DFT results

DD-PBE0 on HSE06 geometries run on sapphire (Al2O3), Ru at the Al position (Ru_Al), charge +2, spin 3/2, about C3 symmetry, nucleus: Al with 6 O at 1.84 to 1.96 Å, 3.33 Å from the atom with the most spin, mean of 3 alike (remark: the isotropic part lacks core polarization) finished: isotropic ²⁷Al hyperfine coupling a = 1.56 MHz, axial ²⁷Al hyperfine coupling b (A∥ = a + 2b) = 0.81 MHz
HISS run on O vacancy near the interface in HfO2/SiO2/Si(110), 0.8 Å into the amorphous SiO2 from interface 1, the upper (110) face of Si against SiO2, at a site bonded to 2 Si, Fermi level at the VBM of Si, against O2 molecules (remark: one site in one model; not checked against measurements) finished: formation energy (charge +2) = 4.95 eV, formation energy (charge +1) = 4.92 eV, formation energy (charge 0) = 5.34 eV
optB86b-vdW on r2SCAN geometries run on cubic Al2Pt (space group Fm-3m, No. 225), W at the Al position (W_Al) (remark: not checked against measurements) finished: solution energy (against bulk W and bulk Al) = 2.72 eV
RPBE on rescaled r2SCAN geometries run on cubic Cu (space group Fm-3m, No. 225), Mn_Cu–Ru_Cu defect pair, 108-site supercell, 4.39 Å apart, on lattice sites 4.37 Å apart, sharing 2 host neighbours, parallel moments (remark: the same calculation in r2SCAN missed its lab check on indium's pairs in Cu and Ag) finished: binding energy (positive if they attract) = 0.049 eV
transition-state theory on r2SCAN+rVV10 run on hydrogenated amorphous silicon carbonitride (a-SiCN:H, 21 at.% H, Si46N32C26H28 cell), reaction Si-H + HCl → Si-Cl + H2 of one molecule with one Si-H bond, at one 1.5 Å bond picked as typical, with the attacked Si bonded to H at 1.50, C at 1.78, C at 1.82 and C at 1.97 Å, and the leaving H to 1 Si (remark: not checked against measurements; the glass is a bond-switching model; other bonds change too; no tunnelling or back reaction) finished: log10 of the prefactor in s⁻¹ (including the zero-point term, 25 °C) = 12.6, log10 of the prefactor in s⁻¹ (including the zero-point term, 400 °C) = 12.5, log10 of the prefactor in s⁻¹ (including the zero-point term, 900 °C) = 12.5
DD-RSH-CAM run on tetragonal AlInP2 (space group P-4m2, No. 115), Si at the Al position (Si_Al) finished: distance from the Si atom to its nearest neighbour, P (charge 0) = 2.31 Å, displacement of the Si atom from the lattice site (charge 0) = 0.08 Å
r2SCAN+rVV10//rev-vdW-DF2 run on surface reaction Rh(hfac)(CO)2* -> Rh(hfac)(CO)* + CO* over the (111) facet of Rh precovered with 10.2 Si per nm², 1.57 nm² cell, hfac: hexafluoroacetylacetonate (remark: the same calculation in rev-vdW-DF2 missed its lab check on clean surfaces' barriers; the barrier may be too high, as the path starts above the reactants' lowest state; the slab's lower magnetic state isn't used) finished: energy of the transition state relative to the gas-phase reactant = -2.41 eV
TASK on r2SCAN+rVV10 geometries run on a shorted capacitor of polar (Pca21) Hf0.5Zr0.5O2 (111) between Pt(111) electrodes, 6 cation planes thick, ordered alloy, fcc Pt strained to fit the film, abrupt single-domain model, polarization counted from cubic fluorite, with 1/2 O removed and 1/2 N added for each outermost cation at its top interface, polarized away from the top interface (remark: not checked against measurements) finished: out-of-plane electric field in the film (negative if it opposes the polarization) = 2.1 MV/cm
rev-vdW-DF2 run on surface reaction Mo(PF3)3(ad) → Mo(PF3)2(ad) + PF3(ad) on Si-terminated MoSi2(10-11) (hexagonal phase) (remark: this method missed its lab check) finished: activation barrier from the adsorbed reactant = 1.62 eV
PBEsol on r2SCAN geometries run on cubic NTi (space group Fm-3m, No. 225), vacancy-mediated migration of Sb, on N's site, paired with a vacancy of N (remark: not checked against measurements; activation energies built on it missed their lab check) finished: migration barrier (in all three dimensions) = 3.08 eV, top of the highest hop in which the guest moves (above the lowest guest-vacancy pair) = 2.14 eV
HSE06 ΔSCF run on (001)-oriented monoclinic HfO2 on amorphous SiO2, Si atom (bonded to 3 O at 1.63 to 1.66 Å and 1 Si at 2.47 Å; 1.4 Å from the defect's centre; 5.7 Å into the amorphous SiO2 from the interface) at an O vacancy (charge 0; 4.9 Å into the amorphous SiO2 from the interface) in a stack (remark: atoms' shifts narrowly missed their lab check; one small model of the interface; the frozen core made Si's shifts 12% too large in test molecules) finished: core-level Si 2p binding-energy shift (relative to the mean line inside the amorphous SiO2 without the defect) = -0.42 eV
HISS run on O_i near the a-HfO2/a-InGaZn4O7 interface, 4.0 Å into the amorphous InGaZn4O7 from interface 2, bonded to 1 O at charge +2, bonded to 4 Zn at charge -2 (remark: one site in one model; a metastable level in HSE06; the same calculation in HSE06 missed its lab check) finished: transition level above valence band of amorphous InGaZn4O7 (-1/-2) = 1.91 eV
DFT-r2SCAN run on an extra Pd atom in amorphous Ta50C25N25, relaxed from the largest voids, mean over sites (remark: a learned potential made the glass) finished: Bader charge of Pd (at rest) = -0.49 e, Bader volume of Pd (at rest) = 16.3 Å³, magnetic moment of Pd (at rest) = 0 μB, distance from Pd to its nearest atom (at rest) = 2.19 Å
harmonic transition-state theory on rev-vdW-DF2 run on bond scission of adsorbed CH3C(CH3)NCHCH that gives CH3C(CH3)N* and C2H2* on the Al-terminated (10-11) surface of Ni2Al3 (remark: this method missed its lab check on barriers) finished: log10 of the forward rate constant in s⁻¹ (200 °C) = 5.4, log10 of the forward rate constant in s⁻¹ (300 °C) = 7.1, log10 of the forward rate constant in s⁻¹ (400 °C) = 8.3, log10 of the backward rate constant in s⁻¹ (300 °C, per site at unit coverages) = -2.1
r2SCAN+rVV10 run on fluorinated bixbyite Y2O3(111) with 3.1 F/nm², reaction Y(NMe2)2* + F* + Ga(NMe2)3(g) → Y(NMe2)3* + GaF(NMe2)2(g) at a top Y atom (originally bonded to 3 O and 3 F), 1.94 nm² cell (remark: not checked against measurements; a state may be metastable) finished: reaction energy of the ligand's uptake = 1.59 eV
HSE06-D3(BJ)//r2SCAN+rVV10 run on (0001) face of alpha-quartz SiO2 bearing 9.7 geminal silanols per square nanometer, etch step (*O)SiF3 + PF3(g) → *OPF2 + SiF4(g) (PF3 breaking the last Si-O back bond; once the site has reacted with 1 HF), 1.44 nm² cell (remark: r2SCAN+rVV10 missed its lab check on barriers) finished: activation barrier (from the adsorbed state) = 2.57 eV, transition-state energy (relative to the separated reactants) = 2.38 eV, reverse barrier (from the adsorbed products) = 2.28 eV, overall barrier (largest rise from any state to a later one, desorption included) = 2.57 eV
DFT-r2SCAN run on Si vacancy with added 4 H near the interface of HfO2 on Si(001), 3.1 Å into the Si from interface 1, the upper (001) face of Si against HfO2 (remark: one site in one model; includes a wider rearrangement of the stack; its rebonding leaves an atom further out short of a bond; its depth differs with its charge; not checked against measurements) finished: binding energy (positive if bound) relative to 4 free H atoms (charge +2 before and after) = 11.21 eV, binding energy (positive if bound) relative to 4 free H atoms (Fermi level at the VBM of Si) = 11.21 eV
harmonic transition-state theory on rev-vdW-DF2 run on decomposition of surface-bound CoCl2 to surface-bound CoCl and Cl on Si-terminated CoSi2(111) bearing an Cl precoverage of 9.0 per nm², 1.12 nm² cell (remark: this method missed its lab check on clean surfaces' barriers; the surface itself rearranges; the layer rearranges into a higher form than its reference, and a lower one may exist; an adsorbed state may be short-lived; the saddle has no imaginary mode on a rigid slab; may include a further rebuilding of the surface; the saddle is mainly another motion than the bond's breaking) finished: log10 of the forward rate constant in s⁻¹ (200 °C) = 6.0, log10 of the forward rate constant in s⁻¹ (300 °C) = 7.1, log10 of the forward rate constant in s⁻¹ (400 °C) = 7.9
r2SCAN+rVV10 run on polar orthorhombic Hf0.5Zr0.5O2(111) thin film (space group Pca2_1) with iridium (111) top and bottom electrodes shorted together, 6 cation planes thick, ordered alloy, fcc Ir strained to fit the film, abrupt single-domain model, polarization counted from cubic fluorite, with 1 O added for each outermost cation at its top interface, polarized toward the top interface (remark: not checked against measurements; includes any change in the interface's reconstruction) finished: energy change from the stoichiometric interface (relative to O2 at 0 K, uncorrected) = -1.87 eV per O added
B3LYP-D4/C-PCM run on first TS of acid hydrolysis of the Ge–O bond of GeH(SiH3)2–OH (SiGe cluster model) with H3O⁺ in aqueous solution, 3 further explicit waters, etchant at 1 mol/L, associative path; at this point: Ge-O forms and H transfer finished: Ge-O distance (bond to the leaving group) = 1.944 Å, magnitude of the imaginary frequency = 536 cm-1, Ge-O distance (forming bond) = 2.674 Å, angle between the forming bond and the bond to the leaving group = 178 degrees
PW6B95-D3(BJ)//ωB97X-D3(BJ) run on the reactant complex of the gas-phase protolysis WO2(NH2)Cl + NH3 → WO2(NH2)2 + HCl, singlet (remark: not checked against measurements) finished: enthalpy at 298 K relative to the separated reactants = -63.1 kJ/mol
rev-vdW-DF2 run on TiBr4(ads) on Al3Ti(110) with Al termination and a precoverage of 17.1 Al/nm², 1.4 nm² cell finished: net Bader charge on the adsorbate = -0.57 e, work function change on adsorption = 0.37 eV, highest harmonic wavenumber of the adsorbate = 370 cm-1
RPBE//rev-vdW-DF2 run on CH2CC* on Al/Cu-terminated θ-CuAl2(101) (remark: the same calculation in rev-vdW-DF2 missed its lab check) finished: formation energy (against CH4(g) and H2(g)) = 5.26 eV
DD-r2SCAN run on β-N4Si3, C at the Si position paired with a vacancy on the N sublattice (C_Si–V_N), on the N site with 3 Si neighbours at a mean 1.73 Å, net spin 1 μB at charge 0 and 0 μB at charge -1, in a metastable form at charge -1 (remark: such values missed their lab check) finished: relaxation energy (charge 0, from the geometry of charge -1) = 1.57 eV, Huang Rhys factor (charge 0, from the geometry of charge -1) = 30, effective phonon energy (charge 0, along the 0/-1 configuration coordinate) = 49 meV, relaxation energy (charge -1, from the geometry of charge 0) = 1.28 eV, Huang Rhys factor (charge -1, from the geometry of charge 0) = 21, effective phonon energy (charge -1, along the 0/-1 configuration coordinate) = 57 meV